Computed values

We ran an independent-particle absorption spectrum (r²SCAN, shifted to HSE06's gap) on zircon thorium orthogermanate and found that its absorption coefficient at 589 nm is 0.00 per μm, its Δn at 589 nm is 0.061 and its calculated offset of the absorption edge above Eg is 0.28 eV.